Cu₂Ga₂Se₃S (#5) | PET-OMat-S (machine-learned potential) | bulk modulus 63 GPa
LiCa₂AgI₆ (#146) | PET-MAD-S 1.6 (machine-learned potential) | bulk modulus 22 GPa
BaSrCa₂N₈ (#3) | DFT-PBEsol | bulk modulus 65 GPa
In₂GaAlSb₃P (#8) | SevenNet-l3i5 (machine-learned potential) | bulk modulus 44 GPa
BaRuIrAs₂ (#119) | PET-OMAD-S (machine-learned potential) | bulk modulus 83 GPa
Zr₂CuAs₄ (#115) | MACE-MPA-0 (machine-learned potential) | bulk modulus 120 GPa
ScZrGe2As2 (P4mm) | DFT-PBEsol | bulk modulus 100 GPa
LiYRhSb (#216) | PET-MAD-S 1.6 (machine-learned potential) | bulk modulus 96 GPa
NbRuRhPt (#47) | PET-OMat-S (machine-learned potential) | bulk modulus 257 GPa
NaLiZn2I6 (Cm) | DFT-PBEsol | bulk modulus 16 GPa
Ti₃GaC (#221) | DFT-PBEsol | bulk modulus 166 GPa
TaIr₂Cu (#139) | PET-OMat-S (machine-learned potential) | bulk modulus 255 GPa
Al₆AsN₅ (#157) | DFT-PBEsol | bulk modulus 167 GPa
Hf₂TiMoN₄ (#10) | MACE-MPA-0 (machine-learned potential) | bulk modulus 246 GPa
YPdRhGe₂ (#119) | hybrid DFT (HSE06) | bulk modulus 131 GPa
Au2HgGeS2Te2 (C2) | MACE-MPA-0 (machine-learned potential) (remark: doubtful: it relaxed to a cell whose proportions differ from the given one's by over 8%) | bulk modulus 23 GPa